Crystal  Symmetry  Case  Functional  Remark  Result
Ca2IrRh3  R-3m, #166  neutral vacancy on the Rh sublattice, 24-atom supercell  DFT (PBEsol)  doubtful: the average over energy may be far from the value at the Fermi level itself, and can even change the other way  density of states within about 0.4 eV of the Fermi energy 0.973 states/eV per atom
Hf3Zr3FeBi2  P31m  Sc substituting for Zr, 1 in 9  DFT (PBEsol)  -  density of states within about 0.4 eV of the Fermi energy 0.901 states/eV per atom
La2Ru3Fe  R-3m, #166  -  optB86b-vdW  -  density of states within about 0.4 eV of the Fermi energy 1.180 states/eV per atom; spin polarization near the Fermi level -19.74 %; maximum site-projected spin moment 2.272 Bohr magnetons
MgScCu2Ga2  P-3m1, #164  Au on the Cu site, site fraction 1/12  hybrid DFT (HSE06)  -  density of states within about 0.4 eV of the Fermi energy 0.335 states/eV per atom
AuCuSn  P4/nmm  -  OFR2  doubtful  density of states within about 0.4 eV of the Fermi energy 0.334 states/eV per atom
Hf4ZrCu  P4/mmm, #123  Sc on the Zr site, site fraction 1/4  DFT (r2SCAN)  -  density of states within about 0.4 eV of the Fermi energy 0.982 states/eV per atom
Ti2TaRuAl4  Pmm2, #25  -  HSE03  -  density of states within about 0.4 eV of the Fermi energy 0.528 states/eV per atom
1T'-TaTe2  C2/m, #12  -  HSE12  -  density of states within about 0.4 eV of the Fermi energy 0.271 states/eV per atom
V3RhAu  I4mm  Co substituting for Rh, 1 in 5  hybrid DFT (HSE06)  -  density of states within about 0.4 eV of the Fermi energy 0.521 states/eV per atom
U2SbN2  P-3m1, #164  Se on the Sb site, site fraction 1/6  DFT-LDA  -  density of states within about 0.4 eV of the Fermi energy 1.910 states/eV per atom; spin polarization near the Fermi level 51.66 %; total magnetization of the cell 16.06 Bohr magnetons; maximum site-projected spin moment 1.072 Bohr magnetons
Hf2VAuC  P4/mmm, #123  neutral vacancy on the vanadium sublattice, 30-atom supercell  DFT (r2SCAN)  -  density of states within about 0.4 eV of the Fermi energy 0.500 states/eV per atom; spin polarization near the Fermi level -3.27 %; total magnetization of the cell 7.327 Bohr magnetons; maximum site-projected spin moment 1.599 Bohr magnetons
TaV4Si  Cmmm, #65  -  DFT (PBEsol)  -  density of states within about 0.4 eV of the Fermi energy 1.050 states/eV per atom; ΔH_mix relative to V5Si (Cmmm) and Ta5Si (Cmmm) 66.26 meV atom⁻¹
TaV3Mo4  Pmmm  Ti substituting for V (site 1 of 2), 1 in 12  DFT-LDA  -  density of states within about 0.4 eV of the Fermi energy 0.888 states/eV per atom
FeRhNi6  P-6m2, #187  neutral Rh-on-Ni antisite defect (site 2 of 2), 24-atom supercell  DFT (r2SCAN)  -  density of states within about 0.4 eV of the Fermi energy 0.926 states/eV per atom; spin polarization near the Fermi level -62.88 %; total magnetization of the cell 26.18 Bohr magnetons; maximum site-projected spin moment 3.243 Bohr magnetons
V2MoAu  P4/mmm  -  HSE12s  -  density of states within about 0.4 eV of the Fermi energy 0.849 states/eV per atom
TiZrSeTe3  P1, #1  -  optPBE-vdW  -  density of states within about 0.4 eV of the Fermi energy 0.407 states/eV per atom